At the mBEEF level, BaAuIn2Si [I4mm] shows an average DOS within approximately ±0.2 eV of the Fermi level of 0.315 states/eV per atom.
At the r²SCAN+rVV10 level, Nb5SeO [Cmmm] shows an average DOS within approximately ±0.4 eV of the Fermi level of 0.664 states/eV per atom.
According to DFT-r2SCAN, GaNbTa [Fmm2, no. 42] has a crystal density of 11.15 g cm⁻³, an average nearest-neighbor distance ⟨d_NN⟩ of 2.816 Å, a mean interatomic distance between niobium and its 10 nearest neighbouring atoms of 2.844 Å and a mean interatomic distance between tantalum and its 10 nearest neighbouring atoms of 2.844 Å.
According to PET-OMAD-S (machine-learned potential), a gallium-on-tin substitution in PtSnSe4 [P-3m1, no. 164] (1 in 4) (remark: doubtful: it includes the strain energy of another functional's geometry) has a substitution energy E_sub of -0.1 eV.
At the TPSS level, wurtzite AlAs [P6_3mc, no. 186] shows a strong optical absorption onset E_onset at 10 μm⁻¹ of 3.010 eV, an optical reflectance for 589 nm light of 30.70 %, an optical constant n at 589 nm of 3.485, an extinction coefficient at 589 nm of 0.014, an optical constant n at 193 nm of 1.111 and an extinction coefficient at 193 nm of 2.624. When AlAs (sphalerite, F-43m) is measured, the refractive index is 3.2 (at 540 nm).
At the r²SCAN+D3(BJ) level, VS2 [Cmcm, no. 63] shows a net spin moment of 0.3 μ_B/atom.
According to DFT-r2SCAN, a manganese-on-copper substitution in Al4CuMo [P4/mmm, no. 123] (1 in 4) has a length of lattice vector a of 3.990 Å, a unit-cell edge length c of 6.514 Å, an average nearest-neighbor distance at the 8-coordinate dopant site of 2.549 Å and a volumetric strain based on volume per atom of 1.578 %.
At the DFT-r2SCAN level, a gold-on-silver substitution in AgSr4 [R-3m, no. 166] (1 in 7) shows an average DOS within approximately ±0.4 eV of the Fermi level of 1.010 states/eV per atom.
At the DFT-PBEsol level, an aluminum-on-cobalt substitution (next to 9 Co and 3 Pd) in PdCo [P-6m2, no. 187] (6.25% Al) shows an average DOS within approximately ±0.4 eV of the Fermi level of 1.084 states/eV per atom, a near-E_F spin polarization of -58.83 %, a net magnetic moment of the simulation cell (spin only) of 30.5 Bohr magnetons and a highest spin magnetic moment among all atomic sites of 2.025 Bohr magnetons.
According to DFT-r2SCAN, a neutral titanium vacancy (site 1 of 3) in CoMn4Ti5 [P4/mmm, no. 123] (40-atom cell, from the pure elements) (remark: doubtful) has a defect formation energy of 2.8 eV.
According to DFT-HSE06, the (100) surface of Cs2MgSnTe4 [I-42m] (13.6 Å film) has an E_vac − E_CBM of 3.6 eV.
According to LC-ωPBE, an indium-on-aluminum substitution (site 2 of 2) in AlGa3Se4 [P3m1, no. 156] (12.5% In) has a calculated largest spacing between adjacent energy levels near the Fermi level of 6.194 eV and a calculated energy separation between the highest filled and lowest empty states of 6.194 eV.
At the DFT-HSE06 level, Ga2In2PdSr [Cmc2_1, no. 36] shows a longitudinal wave velocity of the polycrystalline aggregate of 3.603 km/s, a shear sound speed (polycrystalline) of 1.956 km/s and a Debye temperature (elastic) of 230.0 K.
At the HSE06+D3(BJ) level, an arsenic-on-selenium substitution (site 2 of 2) in Se2S [P2_1, no. 4] (1 in 24) (remark: doubtful) shows a calculated largest spacing between adjacent energy levels near the Fermi level of 1.244 eV.
According to DFT-r2SCAN, a neutral tantalum vacancy in TaZrSi [P4/nmm, no. 129] (24-atom cell) has a mean outward displacement of first-shell atoms from the defect site of -0.080 Å and a maximum host-atom displacement Δr_max of 0.190 Å.
According to SevenNet-l3i5 (machine-learned potential), PdRh2La2 [P4/mbm, no. 127] has an atomic volume of 22 A^3/atom.